DFT results

initially clean a-HfO2 carrying 2.5 HF per square nanometre, recoil ejection of OH from the surface, kick along the outward normal to the group OH as a whole, which has 3 O-Hf bonds to the surface and whose O lies 1.76 Å below the highest atom, 1.19 nm² cell at 0 K, one trajectory after a recoil of 8.592 eV | r²SCAN molecular dynamics (remark: a learned potential made the glass) | vertical displacement of OH at 62.18 fs 3.52 Å | vertical displacement of OH at 76.51 fs 4.03 Å